1. polar orthorhombic (Pca21) Hf₀.₅Zr₀.₅O₂ with Gd on 6.25% of the cation sites and Ta on 6.25% of the cation sites, zero external stress, random alloy modelled by one Hf₁₄Zr₁₄Gd₂Ta₂O₆₄ SQS: r²SCAN+rVV10 ⟨Z*⟩ of Gd 4.06 e, ⟨Z*⟩ of Hf 5.26 e, ⟨Z*⟩ of Zr 5.35 e, ⟨Z*⟩ of Ta 6.24 e, ⟨Z*⟩ of O -2.64 e
2. a-InGaZnO₄ (low density, 5.24 g/cc), O atom (bonded to 2 Ga and 1 Zn; 3.02 Å from the defect) at an O vacancy holding two H (charge 0; as two H on metals; the missing O was bonded to 2 Ga and 1 Zn; nearest metals Ga at 1.7 Å, Ga at 1.9 Å, Zn at 3.4 Å, In at 3.9 Å and Ga at 4.1 Å): HSE06 on r²SCAN geometries (remark: such values missed their lab check; a learned potential made the glass) ¹⁷O quadrupole coupling constant (C_Q) 5.00 MHz